Computed values

- ruthenium nickel germanide RuNiGe2 (space group Pmn2_1), (100) slab, 9.4 Å film: PET-OMat-S (machine-learned potential) E_surf 1.41 J/m2
- tantalum niobium carbide Ta2NbC3 (space group P-3m1), (10-10) slab, 10.9 Å film: SevenNet-0 (machine-learned potential) E_surf 3.10 J/m2
- L10 NiZn (space group P4/mmm), (110) surface, 7.7 Å film: DFT-PBE E_surf 1.61 J/m2
- manganese ruthenium phosphide MnRuP2 (space group Pmn2_1), (100) slab, 5.9 Å film: DFT-PBEsol (remark: doubtful) E_surf 2.13 J/m2